First-principles data

| crystal | space group | method | calculated band gap Eg [eV] |
|---|---|---|---|
| Ag3NiBr2F6 | C2/m | r2SCAN+U | 0.0 |